Crystal & Symmetry & Case & Functional & Remark & Result \\
\hline
trigonal Ga$_{9}$TeSe$_{5}$S$_{3}$ & P31m, no. 157 & near configuration & MACE-MPA-0 (machine-learned potential) & doubtful: it includes the strain energy of another functional's geometry & pair interaction energy (negative = attractive) 0.045 eV \\
tetragonal ScZrIn(100) & I4mm, no. 107 & 6.6 Å thick layer & HSE & - & D(E) averaged from about 0.2 eV below to about 0.2 eV above E$_{F}$ 0.922 states/eV per atom \\
In3GaSe2S2 & Pm & - & HSE06@PBE & - & calculated minimum direct energy gap 1.361 eV \\
orthorhombic CaYRhGa(010) & Amm2, no. 38 & 4.0 Å thick layer & HSE & - & D(E) averaged from about 0.2 eV below to about 0.2 eV above E$_{F}$ 0.580 states/eV per atom \\
tetragonal ZrPd$_{2}$ & I4/mmm, no. 139 & neutral Pd-on-Zr antisite defect, 27-atom simulation cell, Pd-rich chemical potentials & PET-OMAD-S (machine-learned potential) & doubtful & formation enthalpy -0.93 eV \\
tetragonal Mn$_{2}$Co$_{5}$Ni & I4/mmm, no. 139 & vanadium-on-Mn substitution, 1 in every 8 substituted & r²SCAN & doubtful & cell length a 4.979 Å; unit-cell parameter c 7.406 Å; doped-site bond distance d$_{avg}$, averaged over the 12 nearest neighbours 2.517 Å; change in cell volume per atom -0.798 % \\
cubic Ba$_{2}$FeTaO$_{6}$ & Fm$\bar{3}$m, no. 225 & - & r²SCAN & not the ground state & cell length a 8.116 Å \\
PtNi3 & I4/mmm & (100) surface, 3.6 Å film & HSE & doubtful: the cells may be in different spin or electronic states, so their differences needn't come from the stated change & total magnetic moment per atom 0.82 μB per atom \\